{"compound": "Ag2CoSnO4", "space_group": "C2/m", "system": "no spin", "method": "PW91+U", "remark": "doubtful: it includes the strain energy of another functional's geometry", "energy relative to the ferromagnetic start [meV per Co atom]": 1263}